aqueous-phase [Cu(C2H4NO2)(H2O)], distorted T-shaped, singlet, ligand bound by 1 O on N and 1 carbonyl O, protonated at amide N; ligand, in any protonation state: acetohydroxamate by ωB97M-V/SMD//B3LYP-D4 with no outer waters => Wiberg bond order from Cu to the ligand's O on N 0.23, Cu–O (ligand carbonyl) Wiberg bond order 0.07, Cu–O(water) Wiberg bond order 0.18